Simulation summary

Sn2SiC (Pmm2) by DFT (PBE) → density of states within about 0.2 eV of the Fermi energy 0.461 states/eV per atom, avg. Fermi velocity v$_{F}$ 6.224 10⁵ m/s
Mn2SeSO8 (#38) by DFT (PBEsol) → atomic volume 12.5 Å3/atom
AlInN2 (R-3m) by SevenNet-l3i5 (machine-learned potential) → atomic volume 10.8 Å3/atom
Sc2AlN3 (C2/m) by PET-OMat-S (machine-learned potential) → incompressibility 207 GPa